First-principles data

Calculations on a nanosheet of S₂Sb₂SnTe₂ (+0.5% biaxial strain in its plane) with DFT (PBEsol) yield a mean distance to the nearest neighbour of 2.861 Å, a height between the outermost atoms of 9.975 Å, a shortest distance from Te to its first shell of neighbours of 2.910 Å and a longest distance from Te to its first shell of neighbours of 2.956 Å.
Calculations on AgCdO₄P (Cmcm, no. 63) (-1.5% biaxial strain in the (001) plane, other dimensions held) with DFT (PBEsol) yield a mean distance to the nearest neighbour of 1.748 Å, a shortest distance from P to its first shell of neighbours of 1.535 Å and a longest distance from P to its first shell of neighbours of 1.571 Å.
Calculations on PbMnTe2 (C2/m) (on the lattice of CaMnTe2) with DFT (PBE) yield a mean distance to the nearest neighbour of 2.978 Å and a mean distance from the Pb site to its 6 nearest neighbours of 3.226 Å.
Calculations on Ga₄PSb₃ (Amm2, no. 38) (on the lattice of Ga4AsSb3) with DFT (PBE) yield a mean distance to the nearest neighbour of 2.571 Å and a mean distance from the P site to its 4 nearest neighbours of 2.520 Å.
Calculations on CHf₃N₃V (I4mm, no. 107) (+1% biaxial strain in the (001) plane, other dimensions held) with DFT (PBE) (remark: doubtful) yield a mean distance to the nearest neighbour of 2.192 Å, a shortest distance from V to its first shell of neighbours of 2.076 Å and a longest distance from V to its first shell of neighbours of 2.432 Å.
With DFT (PBEsol), we obtain for C15 Pd₂Sr (on the lattice of SrRh2) a mean distance to the nearest neighbour of 2.852 Å and a mean distance from the Pd site to its 6 nearest neighbours of 2.696 Å.
Calculations on lithium orthogermanate (P1̄, no. 2) (on the lattice of Li4SiO4) with DFT (PBEsol) yield a mean distance to the nearest neighbour of 1.827 Å and a mean distance from the Ge site to its 4 nearest neighbours of 1.755 Å.
With r2SCAN meta-GGA, we obtain for AlN₃ScY (Imm2, no. 44) (+3.6% uniaxial strain along [001], other dimensions held) a mean distance to the nearest neighbour of 2.183 Å, a shortest distance from Y to its first shell of neighbours of 2.332 Å and a longest distance from Y to its first shell of neighbours of 2.439 Å.